First-principles data

Q: What does r²SCAN give for Ti on Mg's site next to interstitial H in MgO (Fm-3m) (charge +1) (remark: such values missed their lab check, which had only other elements; the frozen core may make Mg's shifts 10 to 20% too large)?
A: The initial-state contribution to the Mg 2p XPS binding-energy shift from the pristine crystal, averaged over 3 atoms 2.3 Å from the defect centre is 0.76 eV and the initial-state contribution to the Mg 2p XPS binding-energy shift from the pristine crystal, averaged over 4 atoms 3.2 Å from the defect centre is 0.30 eV.